Calculated properties

| formula | symmetry | system | theory | work function φ [eV] |
|---|---|---|---|---|
| Hf3SbAs2 | P63/mmc | (10-10) surface | DFT (r2SCAN) | 4.17 |
| Sc2NiCu | P21/m, #11 | (101) facet, no spin | DFT (r2SCAN) | 2.99 |